NaAuSe2(010) surface in P21/c, #14, 16.7 Å film
functional: vdW-DF3-opt2
computed band gap: 0.19 eV

δ-Y4Zr3O12(0001) surface, 8.8 Å film
functional: LDA
computed band gap: 4.34 eV

MgIn3Sn2(010) surface in Cmmm, #65, 21.4 Å film
functional: HISS
computed band gap: 0.00 eV

Rh3Pt(100) surface in I4/mmm, #139, 5.7 Å film
functional: HISS
computed band gap: 0.00 eV